When a neutral Si vacancy (site 1 of 3) in SnSiC2 [P3m1] (36-atom cell) is calculated with PBEsol+D3(BJ) (remark: doubtful: the moment doesn't fit the electron count, so bands are partly filled on this k-mesh), the net spin moment of the cell is 1.586 μB and the largest spin moment on one atom is 0.699 μB.

When the (100) facet of α-PbO2-type TiO2 (t_film = 4.5 Å) is calculated with DFT (PBE), the electron affinity is 4.85 eV. In experiments on TiO2 (phase not stated), the electron affinity is 4.2 eV (approximate, solar cell photoanode).